## CrAl3 in I4/mmm, Mo_{Cr} defect, sublattice concentration 1/8
DFT (PBEsol) results
substitution energy: -0.5 eV

## Sb3AsS6 in P21/m, Bi_{S} defect (site 3 of 6), sublattice concentration 1/24
r2SCAN+D3(BJ) results
substitution energy: 1.5 eV

## PtPd3Te8 in P-3m1, Fe_{Pd} defect (site 2 of 2), sublattice concentration 1/9
DFT (PBEsol) results
substitution energy: 0.8 eV

## CdZn2S3 in R3m, Ga substituting for Zn (site 1 of 2), 1 in 8
DFT (PBEsol) results
substitution energy: 1.3 eV

## In5Al3As2Sb6 in Pm, Te_{As} defect (next to 3 Al and 1 In), sublattice concentration 1/4
SG4 results
remark: doubtful
substitution energy: 0.3 eV

## TiV2Ir in F-43m, Cr_{V} defect (next to 4 Ti and 4 V), sublattice concentration 1/16
r2SCAN+rVV10 results
substitution energy: 0.3 eV

## SrYGa4 in I-4m2, La substituting for Sr, 1 in 5
PET-MAD-S 1.6 (machine-learned potential) results
substitution energy: -0.8 eV

## Ca5Ir3O12 in P-62m, Pb_{Ca} defect (6-fold site), sublattice concentration 1/10
vdW-DF2 results
remark: doubtful: it includes the strain energy of another functional's geometry
substitution energy: 4.7 eV

## MgI2 in P3m1, Te substituting for I (site 3 of 6), 1 in 24
r2SCAN+D3(BJ) results
substitution energy: 2.5 eV

## Ga5Al3P6As2 in Cm, Zn_{Al} defect (next to 3 As and 1 P), sublattice concentration 1/6
DFT (LDA) results
remark: doubtful: it includes the strain energy of another functional's geometry
substitution energy: 1.2 eV

## Y3Au7Ga4 in P-1, Al_{Ga} defect (5-fold site), sublattice concentration 1/8
DFT (PBEsol) results
substitution energy: -0.2 eV

## Ga4AlAsSb4 in R3m, Pb_{Al} defect, sublattice concentration 1/4
hybrid DFT (HSE06) results
substitution energy: 1.6 eV

## Sr2VN3 in C2/c, Ti_{V} defect, sublattice concentration 1/4
DFT (r2SCAN) results
substitution energy: 1.3 eV

## LaNi6Ge4 in P-6m2, As substituting for Ge (9-fold site), 1 in 12
SOGGA results
substitution energy: 0.0 eV

## CaY2Se4 in P2/m, P_{Se} defect (5-fold site), sublattice concentration 1/16
r2SCAN+rVV10 results
remark: doubtful: it includes the strain energy of another functional's geometry
substitution energy: 2.8 eV

## TaCr2 in Fd-3m, Cd_{Cr} defect, sublattice concentration 1/16
DFT (PBEsol) results
substitution energy: 2.1 eV

## Nb4Cu3 in Cmmm, Hf_{Nb} defect (15-fold site), sublattice concentration 1/16
r2SCAN+D3(BJ)-ATM+SOC results
remark: doubtful: it includes the strain energy of another functional's geometry
substitution energy: -0.4 eV

## Hg2Zn3Se4Te in Cm, Al_{Hg} defect (site 2 of 2), sublattice concentration 1/6
vdW-DF2 results
remark: doubtful: it includes the strain energy of another functional's geometry
substitution energy: -2.3 eV

## VNbO4 in Pmma, Co_{V} defect, sublattice concentration 1/4
DFT (r2SCAN) results
substitution energy: 3.3 eV

## zinc aluminate spinel, Zr_{Zn} defect, sublattice concentration 1/8
DFT (PBEsol) results
substitution energy: 1.9 eV

## In7GaP8 in Cm, S substituting for P (site 5 of 8), 1 in 16
SevenNet-l3i5 (machine-learned potential) results
substitution energy: -0.6 eV

## GaAl4NAs4 in Cm, Se_{As} defect (site 1 of 4), sublattice concentration 1/20
PET-MAD-S 1.6 (machine-learned potential) results
substitution energy: -0.6 eV

## TaPd2 in Immm, Bi_{Ta} defect, sublattice concentration 1/9
BEEF-vdW results
substitution energy: 1.6 eV

## hexagonal gallium monotelluride in P63/mmc, S_{Te} defect, sublattice concentration 1/16
MACE-MPA-0 (machine-learned potential) results
remark: doubtful: it includes the strain energy of another functional's geometry
substitution energy: -0.3 eV

## In2Ga2AsSb3 in Pm, P_{Sb} defect (site 3 of 3), sublattice concentration 1/12
r2SCAN+D3(BJ) results
remark: doubtful: it includes the strain energy of another functional's geometry
substitution energy: -0.4 eV

## MnFeBr4 in R-3m, Se_{Br} defect (next to 3 Mn), sublattice concentration 1/16
SevenNet-l3i5 (machine-learned potential) results
remark: doubtful: it includes the strain energy of another functional's geometry
substitution energy: 1.1 eV

## SrAuCuSi2 in I-4m2, Zn_{Cu} defect, sublattice concentration 1/5
rev-vdW-DF2 results
remark: doubtful: it includes the strain energy of another functional's geometry
substitution energy: 0.0 eV

## Au4Ag in I4/mmm, Mg_{Ag} defect, sublattice concentration 1/5
MACE-MPA-0 (machine-learned potential) results
substitution energy: -1.2 eV

## β-selenious anhydride, Ti_{Se} defect (site 2 of 2), sublattice concentration 1/8
hybrid DFT (HSE06) results
remark: doubtful: it includes the strain energy of another functional's geometry
substitution energy: -6.7 eV

## Y4SiAsS2 in P2/m, Ge substituting for Si, 1 in 4
DFT (r2SCAN) results
substitution energy: -0.4 eV

## ScTaFe4 in F-43m, Hf substituting for Ta, 1 in 4
PET-OMat-S (machine-learned potential) results
substitution energy: -0.4 eV

## BaCa2MgSe4 in Cmcm, Te_{Se} defect (next to 4 Ca), sublattice concentration 1/16
DFT (LDA) results
remark: doubtful: it includes the strain energy of another functional's geometry
substitution energy: 0.7 eV